Computed values

r2SCAN meta-GGA predicts that SnK2Te3 in Cmce, orthorhombic has a shear modulus of 9 GPa and a Young's modulus of 23 GPa.